Formula, Symmetry, Case, Theory, Remark, Result
U2Ni12P7, P-6, "neutral P vacancy (7-fold site), 42-atom cell", DFT (PBEsol), -, mean outward NN displacement Δr around the defect -0.023 Å; largest atomic shift in the host crystal 0.118 Å
HfWSi, Pnma, -, OFR2, -, N(E) within ~0.4 eV of EF 0.393 states/eV per atom
(110)-oriented Mg2Au3Bi surface, P4/mmm, 9.4 Å thick film, r2SCAN+SOC, doubtful, N(E) within ~0.2 eV of EF 0.280 states/eV per atom
Na3Ca3InP4, P63mc, "neutral Ca-on-Na antisite, 44-atom cell, from the pure elements", HSE06 hybrid DFT, doubtful: it includes the strain energy of another functional's geometry, defect formation enthalpy ΔHf -0.10 eV
Ge2OF4, Cc, "point defect V_F^{×} (site 4 of 4), 28-atom supercell", r2SCAN+rVV10, -, mean outward NN displacement Δr around the defect -0.782 Å; largest atomic shift in the host crystal 1.714 Å
HgZnSe2, Cm, "(010) surface, 6.2 Å film", r2SCAN meta-GGA, -, conduction band minimum below the vacuum level 4.22 eV
TiTaGe, I4/mmm, -, DFT (PBEsol), -, atomic volume 16.7 A^3/atom
LaPdZn2Si, Imm2, -, r2SCAN+SOC, -, formation energy per atom -0.65 eV per atom
CsBiO2, C2/c, "Pb substituting for Bi, 1 in 8", HSE06 hybrid DFT, -, substitution energy E_sub 1.45 eV
Co21B6Sn2, Fm-3m, -, r2SCAN meta-GGA, -, N(E) within ~0.4 eV of EF 0.919 states/eV per atom; spin polarization P close to the Fermi level -55.84 %; max. atomic spin moment ms 2.093 Bohr magnetons
chalcopyrite AgAlSe2, -, "point defect Co_Al, sublattice concentration 1/8", r2SCAN meta-GGA, -, total magnetization of the cell 3.945 Bohr magnetons; max. atomic spin moment ms 2.507 Bohr magnetons
RbAgCdSe2, I-4m2, -, PET-MAD-S 1.6 (machine-learned potential), -, "VRH shear modulus G 11.38 GPa; Young's modulus (Voigt–Reuss–Hill average) 29.81 GPa; polycrystalline Poisson's ratio ν (Hill average) 0.309; longitudinal wave velocity of the polycrystalline aggregate 2.717 km s⁻¹; speed of sound (shear waves, polycrystal) 1.428 km s⁻¹; elastic-constant Debye temperature TD 157.4 K"